First-principles data

alpha-cristobalite SiO$_2$ (101) surface carrying 4.9 × 10¹⁴ single silanols/cm², band of the O-H stretch of hydrogen-bonded OH bonded to Hf and Si (one mode per cell) at the reacting site before the step O-HfBr3* + NH3 → O-HfBr2(NH2)* + HBr (earlier: HfBr4 binds at O-H and loses Br as HBr), supercell cross-section 1.6 nm²; DFT-PBEsol (remark: such values missed their lab check in r2SCAN+rVV10); ω$_{harm}$ 3237 1/cm
otherwise H-terminated Si(110), gain peak (mostly the Si-H stretch of SiH bonded to three Si; the higher in wavenumber of 2 such) in the infrared difference spectrum (after less before, reacting groups only, field normal to the surface, 20 cm-1 line width) of the step SiCl4(g) → SiCl3* + Cl* (at two bonded surface atoms (bare Si and bare Si)), supercell cross-section 1.3 nm²; r2SCAN+rVV10 (remark: the product may have lower forms); ω$_{harm}$ 2214 1/cm
hydroxylated (0001) face of La$_2$O$_3$ in the hexagonal phase with an areal density of 10.0 OH per nm², band of the O-H stretch of hydrogen-bonded OH bonded to three La (one mode per cell) at the reacting site after the step O-H* + O-HfCl3* → (O)2HfCl2* + HCl (earlier: HfCl4 binds at O-H and loses Cl as HCl), supercell cross-section 1.2 nm²; r2SCAN+rVV10 (remark: such values missed their lab check in r2SCAN+rVV10; one of several forms of this termination; the product may have lower forms); ω$_{harm}$ 3532 1/cm; harmonic frequency with H replaced by D 2572 1/cm
β-Si3N4(10-10) with 4.5 NH2 and 4.5 NH per nm², band of the symmetric N-H stretch of weakly hydrogen-bonded NH2 bonded to Si (one mode per cell) at the reacting site after the step N-H* + HfCl4 → N-HfCl3* + HCl, 1.3 nm² cell; rev-vdW-DF2 (remark: such values missed their lab check in r2SCAN+rVV10; the product may have lower forms); ω$_{harm}$ 3323 1/cm
monoclinic zirconium dioxide (P2$_1$/c), $\mathrm{Si_{Zr}}$–$\mathrm{Al_{Zr}}$ pair, charge -1, C1 symmetry, local vibrational mode: the 3rd highest of 3; DFT-r2SCAN (remark: its lab check passed, but had no case like this; may lie within the host's longitudinal optical band); harmonic vibrational wavenumber 853 1/cm; harmonic mode frequency ω (72-site supercell, Brillouin zone sampled at one point) 858 1/cm; harmonic frequency with the defect's ²⁸Si replaced by ³⁰Si 847 1/cm
amorphous InGaZnO4 with 6.9 OH per nm², band of the O-H stretch of hydrogen-bonded OH bonded to Ga and In (the lower in wavenumber of 2 such; one mode per cell) at the reacting site after the step O-H* + O-WF5* → (O)2WF4* + HF (earlier: WF6 binds at O-H and loses F as HF), 1.2 nm² cell; rev-vdW-DF2 (remark: such values missed their lab check in r2SCAN+rVV10; one small patch, and a learned potential made the glass; the product may have lower forms); ω$_{harm}$ 3026 1/cm
zinc-blende indium phosphide, $\mathrm{V_{P}}$–$\mathrm{Si_{In}}$ pair, charge +1, Cs symmetry, local vibrational mode: the 3rd highest of 5, in a phonon gap; RPBE at r2SCAN's lattice (remark: its lab check passed, but had no case like this); harmonic mode frequency ω (64-site supercell, Brillouin zone sampled at one point) 192 1/cm
adsorbate-free Mo(110), band of the skeletal bend at B bonded to two F and Mo (the higher in wavenumber of 2 such; one mode per cell) at the reacting site before the step F* + BF2* → BF3 (earlier: BF3 dissociates at its bond to F), supercell cross-section 1.1 nm²; r2SCAN+rVV10 (remark: such values missed their lab check in r2SCAN+rVV10); ω$_{harm}$ 547 1/cm
B4 zinc oxide, $\mathrm{N_{O}}$–$\mathrm{Ga_{Zn}}$ pair, charge 0, Cs symmetry, local vibrational mode: the highest of 4, mainly a stretch of Ga-N; RPBE at r2SCAN's lattice (remark: its lab check passed, but had no case like this); harmonic vibrational wavenumber 724 1/cm
adsorbate-free Rh(111), band of the antisymmetric C-H stretch of CH3 bonded to Si (6 modes per cell) at the reacting site after the step SiMe3(NMe2) → SiMe3* + NMe2*, supercell cross-section 1.0 nm²; rev-vdW-DF2 (remark: such values missed their lab check in r2SCAN+rVV10; the product may have lower forms); intensity-weighted centroid of the harmonic frequencies 2982 1/cm
hexagonal gallium nitride, $\mathrm{Cd_{Ga}}$–$\mathrm{B_{Ga}}$ pair, charge -1, C1 symmetry, local vibrational mode: the 5th highest of 7, in a phonon gap; DFT-r2SCAN (remark: its lab check passed, but had no case like this); harmonic vibrational wavenumber 469 1/cm; harmonic LVM frequency for ¹⁰B instead of ¹¹B at the defect B site 474 1/cm
(2×1) Ge(001) with H termination everywhere else, band of the antisymmetric B-H stretch of BH2 bonded to two Ge (one mode per cell) at the reacting site after the step B2H6(g) → BH3* + BH3(g) (at the two atoms of one dimer (bare Ge and bare Ge)), supercell cross-section 2.6 nm²; rev-vdW-DF2 (remark: the product may have lower forms); ω$_{harm}$ 2564 1/cm
adsorbate-free Au(111), band of the umbrella of CH3 bonded to N (one mode per cell) at the reacting site after the step SiMe3(NMe2) → SiMe3* + NMe2*, supercell cross-section 1.2 nm²; rev-vdW-DF2 (remark: such values missed their lab check in r2SCAN+rVV10; the real surface's full reconstruction is left out; the product may have lower forms); ω$_{harm}$ 1367 1/cm
zinc-blende SiGe (F-43m), P on Ge's site next to Sb on Si's site, an ordered alloy, charge 0, C3v symmetry, local vibrational mode: the only one, 2-fold degenerate; RPBE at r2SCAN's lattice; harmonic mode frequency ω (64-site supercell, Brillouin zone sampled at one point) 461 1/cm
HfO$_2$(-111) (monoclinic, hydroxylated, terminal OH 2.3/nm², bridging OH 2.3/nm²), band of the bend of OH bonded to two Hf (the 2nd highest in wavenumber of 4 such; one mode per cell) at the reacting site after the step O-H* + SiCl4 → O-SiCl3* + HCl, supercell cross-section 1.3 nm²; r2SCAN+rVV10 (remark: such values missed their lab check in r2SCAN+rVV10; the product may have lower forms); ω$_{harm}$ 990 1/cm; harmonic frequency with H replaced by D 721 1/cm
adsorbate-free Ir(111), band of the C-O stretch of CO bonded to Co and Ir (one mode per cell) at the reacting site after the step CoCp(CO)2 → Co(C5H5)(CO)* + CO*, supercell cross-section 1.0 nm²; r2SCAN+rVV10 (remark: such values missed their lab check in r2SCAN+rVV10; the product may have lower forms); ω$_{harm}$ 1837 1/cm; harmonic frequency with H replaced by D 1837 1/cm
zinc-blende ZnSe (F-43m), Al on Zn's site next to a vacancy of Zn, charge -1, Cs symmetry, local vibrational mode: the 3rd highest of 3; HSE06 at r2SCAN's lattice; harmonic mode frequency ω (64-site supercell, Brillouin zone sampled at one point) 341 1/cm
adsorbate-free Ru(0001), band of the symmetric Ru-C stretch of CH3 bonded to three Ru (one mode per cell) at the reacting site after the step OMe* → O* + CH3* (earlier: OMe is adsorbed alone), supercell cross-section 1.0 nm²; rev-vdW-DF2 (remark: such values missed their lab check in r2SCAN+rVV10; the product may have lower forms); ω$_{harm}$ 385 1/cm
cubic yttria, $\mathrm{V_{O}}$–$\mathrm{Si_{Y}}$ pair, charge -3, C1 symmetry, local vibrational mode: the only one, mainly a stretch of O-Si; HSE06 at r2SCAN's lattice (remark: its lab check passed, but had no case like this); harmonic vibrational wavenumber 721 1/cm
HfZrO4 (Pc), W on Hf's site next to interstitial H, polar orthorhombic phase, Hf and Zr in alternate (001) planes, charge -2, C1 symmetry, local vibrational mode: the 3rd highest of 3; PBEsol at r2SCAN's lattice (remark: may lie within the host's longitudinal optical band); harmonic vibrational wavenumber 768 1/cm
bixbyite indium(III) oxide, $\mathrm{Si_{In}}$–$\mathrm{Ge_{In}}$ pair, charge +2, C1 symmetry, local vibrational mode: the highest of 5 found about its light atoms, mainly a stretch of O-Si; HSE06 at r2SCAN's lattice (remark: its lab check passed, but had no case like this); harmonic vibrational wavenumber 835 1/cm
CuAu-type In$_{0.5}$Ga$_{0.5}$As, $\mathrm{H_{i}}$–$\mathrm{S_{As}}$ pair, In and Ga in alternate (001) planes (the real alloy is mostly random), charge 0, Cs symmetry, local vibrational mode: the 3rd highest of 5, a bend or wag of H across its bond to Ga; HSE06 at r2SCAN's lattice; harmonic mode frequency ω (64-site supercell, Brillouin zone sampled at one point) 698 1/cm
surface-hydroxylated α-Al$_2$O$_3$(0001) with bridge-bonded OH at an areal density of 15.3 nm⁻², band of the symmetric Ru-C stretch of C bonded to O and Ru (mixed with the symmetric Ru-C stretch of C bonded to three C and Ru; skeletal bend at C bonded to three C and Ru; one mode per cell) at the reacting site after the step Ru(dmbd)(CO)3 → Ru(dmbd)(CO)2* + CO (dmbd = 2,3-dimethylbutadiene), supercell cross-section 1.4 nm²; DFT-PBEsol (remark: such values missed their lab check in r2SCAN+rVV10; the product may have lower forms); ω$_{harm}$ 486 1/cm
4H-silicon carbide (P6$_3$mc), $\mathrm{P_{C}}$–$\mathrm{Mg_{Si}}$ pair, 4H polytype, charge +1, nearly C3v symmetry, local vibrational mode: the highest of 3, mostly of atoms other than the defect's Mg, 2-fold degenerate, in a phonon gap; DFT-r2SCAN (remark: its lab check passed, but had no case like this; the ground state's spin is unsure); harmonic vibrational wavenumber 716 1/cm; harmonic mode frequency ω (96-site supercell, Brillouin zone sampled at one point) 716 1/cm
wurtzite beryllium oxide (P6$_3$mc), $\mathrm{H_{i}}$–$\mathrm{F_{O}}$ pair, charge 0, Cs symmetry, local vibrational mode: the highest of 3, an asymmetric Be-H-Be stretch; HSE06 at r2SCAN's lattice (remark: rough, as the stretch pulls hard on its neighbours); harmonic vibrational wavenumber 2439 1/cm